hybrid DFT (HSE06) run on TlSb2O4Br (P4/mmm) finished: computed VBM–CBM gap = 1.62 eV
PBEsol+DMFT run on NbZrCN (R3m) finished: computed VBM–CBM gap = 0.00 eV
r2SCAN+D4 run on In4CN2O (I-42m) finished: computed VBM–CBM gap = 0.00 eV
HISS run on Y2Mn2FeCoGe4 (C222) finished: computed VBM–CBM gap = 0.00 eV
DFT (PBEsol) run on CuZr3N4 (I4/mmm) finished: computed VBM–CBM gap = 0.00 eV
DD-RSH-CAM run on Li2AlBS4 (I-4) finished: computed VBM–CBM gap = 4.82 eV
PBEsol+DMFT run on La2Co3AgSi4 (C222) finished: computed VBM–CBM gap = 0.00 eV
rSCAN run on Cs2LiLuCl6 (Fm-3m) finished: computed VBM–CBM gap = 5.82 eV